Compound  Symmetry  Case  Functional  Remark  E_form [eV]
TaW5Mo2  I4/mmm  neutral molybdenum-on-tantalum antisite (Mo_Ta), supercell size: 32 atoms, reference: pure elements  hybrid DFT (HSE06)  doubtful: it includes the strain energy of another functional's geometry  0.36
KTaO3  Cmmm  neutral vacant oxygen site (Va_O) (site 3 of 3), supercell size: 30 atoms, reference: pure elements  BEEF-vdW  doubtful: it includes the strain energy of another functional's geometry  6.23